melt-quenched amorphous Si0.63Mg0.37Ox by r2SCAN (remark: a learned potential made the glass) → static relative permittivity εr 5.92
amorphous Zr85La15 oxynitride with 20% N by r2SCAN (remark: a learned potential made the glass) → static relative permittivity εr 27.4
melt-quenched amorphous La0.43Ti0.38Ba0.19Ox by r2SCAN (remark: a learned potential made the glass) → static relative permittivity εr 20.8
amorphous Zn76Hf24 oxide by r2SCAN (remark: a learned potential made the glass) → static relative permittivity εr 14.4